Computed values

At the r²SCAN+rVV10 level, CsTaSe3 (P63mc) shows a cell volume per atom of 30.1 Å^3/atom.
According to DFT (r2SCAN), Zr2AlSi (P21/m) has a cell volume per atom of 18.8 Å^3/atom.
At the DFT (r2SCAN) level, Li2PdRhF8 (Cmmm) shows a cell volume per atom of 11.3 Å^3/atom.
According to DFT (r2SCAN), W2NiIr9 (P4/mmm) has a cell volume per atom of 14.2 Å^3/atom.